First-principles data

Q: What does r2SCAN give for Y₂RhAuGa₄ (space group Amm2)?
A: The volume is 18.5 Å³ per atom.

Q: What does r2SCAN+U give for KAlVF6 (space group Imma)?
A: The volume is 13.9 Å³ per atom.

Task: estimate the r2SCAN result for Y₂MgSn₉ (space group P4/mmm).
Answer: volume 25.8 Å³ per atom

Task: estimate the r2SCAN result for ZnPt₂AuO₆ (space group Cmmm).
Answer: volume 11.6 Å³ per atom

Q: What does r2SCAN+rVV10 give for Hg₂InAlCl₄ (space group Cm)?
A: The volume is 29.2 Å³ per atom.

Q: What does r2SCAN+rVV10 give for Y₆RhTe₂ (space group Pnma)?
A: The volume is 27.8 Å³ per atom.

Task: estimate the r2SCAN result for WPt₉Zn₂ (space group P4/mmm).
Answer: volume 14.9 Å³ per atom

Q: What does r2SCAN give for Sr₂AgIn (space group Fm3̄m)?
A: The volume is 31.8 Å³ per atom.